Task: estimate the r²SCAN+U result for YNiO3 (yttrium nickelate) (space group R-3c).
Answer: local magnetic moment on Ni 1.15 μB and local magnetic moment on O -0.07 μB
Experiment gives YNiO3 (monoclinic perovskite, P21/c) an ordered moment of 1.4 μB (for Ni, Ni2+ site of charge-disproportionated structure).

Q: What does r²SCAN+rVV10 give for Rb2YUSe4 (space group P2/m)?
A: The local magnetic moment on U is 2.67 μB.

Q: What does r²SCAN+rVV10 give for Br3 Eu1 Sb1 Yb2 (space group P4/mmm)?
A: The local magnetic moment on Eu is 6.86 μB.

Task: estimate the r2SCAN result for Ag2PbInF8 (space group P-1).
Answer: local magnetic moment on Ag 0.33 μB

Task: estimate the r2SCAN result for intermetallic Co2RhPt3 (space group Cmmm).
Answer: local magnetic moment on Rh 0.98 μB

Q: What does r2SCAN give for Cs1 Eu1 O12 P4 (space group P2_1/c)?
A: The local magnetic moment on Eu is 5.93 μB.

Task: estimate the r2SCAN result for rubidium copper chromium sulfide (RbCu2CrS4) (space group Ama2).
Answer: local magnetic moment on Cr 1.31 μB

Task: estimate the r²SCAN+U result for Cu3Co3Te2O12 (space group I213).
Answer: local magnetic moment on Cu -0.68 μB and local magnetic moment on Co 2.59 μB